LaY(AsO4)2 (I-4, No. 82) | r2SCAN shifted to the HSE06 gap | onset of direct absorption at 1 per μm 6.17 eV | calculated onset above band gap 0.05 eV | onset of direct absorption at 10 per μm 6.62 eV | direct absorption at 589 nm 0.00 per μm | efficiency of an ideal solar cell 0.5 μm thick by direct absorption 0.0 %
Mn(PF6)2 (P-1) | r2SCAN+U+rVV10 shifted to the HSE06 gap | onset of direct absorption at 1 per μm 7.42 eV | calculated onset above band gap 0.06 eV | onset of direct absorption at 10 per μm 9.77 eV | direct absorption at 589 nm 0.00 per μm | efficiency of an ideal solar cell 0.5 μm thick by direct absorption 0.0 %
CsTlSc2Br8 (R-3) | r2SCAN+rVV10 shifted to the HSE06 gap | onset of direct absorption at 1 per μm 4.79 eV | calculated onset above band gap 0.12 eV | onset of direct absorption at 10 per μm 4.79 eV | direct absorption at 589 nm 0.00 per μm | efficiency of an ideal solar cell 0.5 μm thick by direct absorption 0.0 %
K3TaCl2F6 (P-3m1, No. 164) | r2SCAN shifted to the HSE06 gap | onset of direct absorption at 1 per μm 5.33 eV | calculated onset above band gap 0.01 eV | onset of direct absorption at 10 per μm 8.13 eV | direct absorption at 589 nm 0.00 per μm | efficiency of an ideal solar cell 0.5 μm thick by direct absorption 0.0 %